Simulation summary

At the GGA-PBEsol level, the (10-10) surface of SiC (P63/mmc) (12.4 Å film) shows a work function of 5.99 eV. In experiments on SiC (phase not stated), the work function is 3.5 eV (apparent (Richardson) work function, thermionic emission).